Calculated properties

Crystal, Symmetry, System, Method, Remark, Smallest-magnitude principal value of the ⁶⁹Ga hyperfine tensor [MHz], ⁶⁹Ga A-tensor eigenvalue of intermediate magnitude [MHz], Principal value of A(⁶⁹Ga) with the greatest magnitude [MHz]
IGZO (InGaZnO₄), "P2/m, monoclinic", "Zn antisite on the Ga site paired with the H interstitial, Ga and Zn ordered in rows, charge +1, spin 1/2, about C1 symmetry, nucleus: Ga with 5 O at 1.85 to 2.14 Å, 1.94 Å from the atom with the most spin", HSE06 hybrid DFT, the isotropic part lacks core polarization, -65.7, -67.7, -69.6
wurtzite GaN, P63mc, "B on Ga's site next to a vacancy of Ga, charge -1, spin 1, about C1 symmetry, nucleus: Ga with 4 N at 1.92 to 1.95 Å, 3.98 Å from the atom with the most spin", HSE06 hybrid DFT, the isotropic part lacks core polarization, -45.1, -49.2, -50.7